Calculated properties

At the r²SCAN level, the (1 2 1) APB with antiphase vector 1/2[1 -1 1] in NiAl (CsCl prototype) (remark: not checked against measurements) shows an antiphase domain boundary energy of 0.833 J/m².